Computed values

Al self-diffusion along the Σ9 (114)[1-10] symmetric tilt grain boundary in fcc Al was studied in RPBE (remark: the same calculation in r2SCAN missed its lab check), where its V_Al migration barrier along [1-10] equals 0.23 eV, its V_Al migration barrier along [22-1] equals 0.56 eV, its Em of the Al self-interstitial along [1-10] equals 0.00 eV and its Em of the Al self-interstitial along [22-1] equals 1.99 eV.